Computed values

Within PBEsol, the band of the bend of OH bonded to two Al (the higher in wavenumber of 2 such; 2 modes per cell) at the reacting site after the step O-H* + HfCl4 → O-HfCl3* + HCl on hydroxylated alpha-Al$_{2}$O$_{3}$ (0001) carrying 15.3 × 10¹⁴ bridging OH/cm² (1.4 nm² cell) (remark: not checked against measurements; the product may have lower forms) is found to have an infrared intensity per cell for polarization perpendicular to the surface of 37 km/mol.

HfSi in Pnma, No. 62 (0.2 at.% excess Si) was studied in r2SCAN + transition-state theory with r2SCAN vibrations (remark: this method missed its lab check on diffusion in compounds; a lower path may exist), where its local Arrhenius slope −k$_{B}$ ∂ln D/∂(1/T) at 300 °C for net-transport, non-tracer D of whole formula units along a equals 4.19 eV, its log10 of the mass-transport (not tracer) diffusion coefficient of whole formula units in cm²/s at 100 °C along the a axis equals -60.4, its log10 of the mass-transport (not tracer) diffusion coefficient of whole formula units in cm²/s at 300 °C along the a axis equals -40.7, its log10 of the mass-transport (not tracer) diffusion coefficient of whole formula units in cm²/s at 400 °C along the a axis equals -35.2, its a-axis Arrhenius prefactor of the formula-unit diffusivity for net mass transport, non-tracer equals 0.0002 cm²/s and its a-axis formula-unit diffusion activation volume for net mass transport, not tracer diffusion equals 1.27 atomic volumes.

Within binary-encounter-Bethe (BEB) theory on Hartree-Fock orbitals with an ωB97M-V threshold, gaseous Ti(SH) (name: (sulfanyl)titanium) (remark: not checked against measurements; its ionization threshold is unsure; Hartree-Fock's electronic state may differ from DFT's) is found to have a peak value of the total electron ionisation cross-section Q$_{ion}$ of 9.04 Å² and a peak position of the electron-impact ionization cross section of 54 eV.

Within rev-vdW-DF2, one phosphorus atom incorporated on the silicon sublattice of CoSi$_{2}$ at 3.8 Å below the Co/Si-terminated (110) face (remark: this method missed its lab check on pure metals) is found to have a P-on-Si defect formation energy E$_{f}$ (chemical potentials: gas-phase PH$_{3}$ − 3/2 H$_{2}$ for P, elemental solid for Si) of -0.21 eV.

hcp Zn in P6$_{3}$/mmc, No. 194 ((10-11) top surface, current in that plane and perpendicular to [-12-10], single crystal with fully diffuse surfaces) was studied in r2SCAN + a Boltzmann size-effect model (remark: not checked against measurements), where its resistivity of a 5 nm wide square wire at 295 K equals 23.2 μΩ·cm, its resistivity of a 10 nm wide square wire at 295 K equals 15.5 μΩ·cm and its resistivity of a 20 nm wide square wire at 295 K equals 11.5 μΩ·cm.

Within scalar-relativistic PBE0, the isolated neutral Ca–Au diatomic system (lowest electronic state found, head-on collision, by centre-of-mass energy) (remark: not checked against measurements) is found to have a distance of closest approach at 1 eV of 1.937 Å, a distance of closest approach at 3 eV of 1.827 Å, a distance of closest approach at 10 eV of 1.618 Å, a distance of closest approach at 30 eV of 1.376 Å, a distance of closest approach at 100 eV of 1.100 Å and a distance of closest approach at 300 eV of 0.862 Å.

P42/nmc-phase Hf$_{0.75}$Zr$_{0.25}$O$_{2}$ with 1.56% O-site vacancies left uncompensated (stress-free, one quasi-random Hf24Zr8O63 cell) was studied in r2SCAN+rVV10 (remark: not checked against measurements), where its smallest of the three pseudocubic lattice parameters equals 5.053 Å, its intermediate edge length of the pseudocubic cell equals 5.053 Å and its largest of the three pseudocubic cell lengths equals 5.177 Å.

Within LDA, non-polar orthorhombic (Pbcn) HfO2 with Ce on 6.25% of the cation sites, with the dopants filling adjacent cation planes in turn, normal to the polar phase's b axis (stress-free, Hf30Ce2O64 cell) is found to have a smallest of the three pseudocubic lattice parameters of 4.935 Å, an intermediate edge length of the pseudocubic cell of 5.149 Å and a largest of the three pseudocubic cell lengths of 5.598 Å.

A full inhibitor layer of CF3COOH (bound by CF3COOH + NH2* → C2O2F3* + NH3) on amorphous Si$_{3}$N$_{4}$ surface with 4.3 NH$_{2}$ nm⁻² and 4.3 NH nm⁻² (1.16 nm² cell, 3.4 molecules per nm²) was studied in r2SCAN+rVV10 (remark: one patch of a glass that a learned potential made; the slab has a lower form), where its vacuum-aligned highest occupied level of the slab equals -6.63 eV and its lowest unoccupied state of the slab, referenced to vacuum equals -2.94 eV.

A substitutional copper dopant in Si (charge -2, spin 1/2, about Cs symmetry, nucleus: Si with 4 Si at 2.36 to 2.37 Å, 5.72 Å from the atom with the most spin, mean of 2 alike) was studied in HSE06 (remark: the isotropic part lacks core polarization), where its A$_{iso}$(²⁹Si) equals -29.6 MHz and its ²⁹Si anisotropic hyperfine parameter b (with A∥ = a + 2b) equals -4.28 MHz.

L12 Ir$_{3}$Ta ((001) top surface, current along [100], single crystal with fully diffuse surfaces) was studied in r2SCAN + a Boltzmann size-effect model (remark: not checked against measurements; its bulk resistivity comes from a calculation that missed its lab check), where its ρ$_{film}$ (5 nm, 295 K) equals 21.1 μΩ·cm, its ρ$_{film}$ (10 nm, 295 K) equals 14.9 μΩ·cm and its ρ$_{film}$ (20 nm, 295 K) equals 11.4 μΩ·cm.

Within PBE0-D3(BJ)/SMD//B3LYP-D4 with 12 explicit outer waters, the complexation equilibrium [Zn(H$_{2}$O)$_{6}$]²⁺ + Br⁻ ⇌ [ZnBr(H$_{2}$O)$_{5}$]⁺ + H$_{2}$O in water (remark: the same calculation in ωB97M-V/SMD missed its lab check; the method's mean absolute error on like measurements is 2.2 log units) is found to have a log10 of the association constant at 25 °C of 0.6.

the hcp Ru(0001) / one sheet of graphene / CsCl-type NiAl(110) junction (listed from the bottom up, matched at 15:18:8 surface cells, strained by up to 2.6%, each crystal's close-packed rows turned from the last one's by 18° then 19°, taking the sheet's zigzag rows) was studied in PBEsol + Landauer transport (remark: the same calculation in r2SCAN missed its lab check on sharp joins of pure metals; an idealized interface; a lower structure may exist), where its specific resistance equals 5.48 fΩ m², its mean electron reflectance for upward incidence from the lower Ru equals 90.6 %, its average electron reflection probability on incidence from the upper NiAl equals 84.5 % and its G/A (Landauer) equals 0.1597 ×10¹⁵ S/m².

the first transition state in the aqueous cleavage of the Si-H bond of Si(SiH3)3-H (a cluster model of silicon) by water (helped by NH3) (3 further explicit waters, etchant at 1 mol/L, associative path; at this point: Si-O forms and H transfer) was studied in ωB97M-V/SMD//B3LYP-D4, where its Wiberg bond index (WBI) for the Si-H bond to the departing group equals 0.91, its intrinsic atomic orbital partial charge on the central silicon atom equals 0.23 e, its partial charge on the leaving hydrogen from intrinsic atomic orbital analysis equals -0.14 e and its Wiberg bond order (WBO) of the forming silicon–oxygen bond equals 0.23.

A Ga atom (bonded to 3 Cl, and to Ir of the surface) of intact adsorbed GaCl3 on bare Ir(111) (coverage 0.98 per nm²) was studied in RPBE ΔSCF on r2SCAN+rVV10 geometries (remark: its lab check passed, but had no case like this; its calibration, in a metal, may not carry over; at best metastable, as a reacted form is lower), where its binding energy E$_{b}$ of the gallium 2p3/2 level with respect to the Fermi energy after calibration to one experimental line equals 1116.73 eV.

Within TASK, hydrogen interstitial close to the amorphous Al$_{2}$O$_{3}$/amorphous InGaZnO$_{4}$ interface (1.7 Å into the amorphous InGaZnO4 from interface 1, bonded to 1 O at charge +1, bonded to 2 In at charge -1) (remark: one site in one model; shallow levels aren't counted; its depth differs with its charge) is found to have a stable defect charge at E$_{F}$ − E$_{V}$ = 0, with E$_{V}$ that of a-InGaZnO$_{4}$ of 1 e and a charge state of lowest formation energy at the conduction band minimum of amorphous InGaZnO$_{4}$ of -1 e.